First-principles data

YBrCl2 in No. 12; r²SCAN+rVV10; formation energy from the elements -2.50 eV per atom
Mg3Ag12Al in No. 123; DFT (r2SCAN); formation energy from the elements -0.10 eV per atom
Ba5Pt2Au in No. 63; DFT (r2SCAN); formation energy from the elements -0.68 eV per atom
C13H3BBr6F2N2S in No. 2; r²SCAN+rVV10; formation energy from the elements -0.17 eV per atom
K7ZrP4 in No. 31; r²SCAN+rVV10; formation energy from the elements -0.60 eV per atom
Na3Ca2PaO6 in No. 12; DFT (r2SCAN); formation energy from the elements -2.92 eV per atom
HfNiIr in P63/mmc; DFT (r2SCAN); formation energy from the elements -0.76 eV per atom
LaAgSn2 in No. 63; DFT (r2SCAN); formation energy from the elements -0.49 eV per atom